Q: What does G0W0@ωB97X-D3(BJ)//ωB97X-D3(BJ) give for gaseous GaCl2(OH) (name: dichloro(hydroxo)gallium)?
A: The binding energy of the occupied level numbered 1 from the HOMO, degenerate sets counted once is 12.1 eV.